Crystal, Symmetry, Functional, Average volume per atom [Å3/atom]
monoclinic MoLi₂K₂O₄, C2/m, CHGNet 0.3.0 (machine-learned potential), 14.0